Calculated properties

Ga substituting for Ni in amorphous Ni₅₀Ta₅₀ (site average) was studied in DFT-r2SCAN (remark: this method missed its lab check; a learned potential made the glass; only 2 sites gave a value; sites were chosen for an easy hop of the host's atom), where its activation energy offset from nickel self-diffusion by vacancy hopping (migration energy difference minus vacancy binding energy) equals 0.01 eV.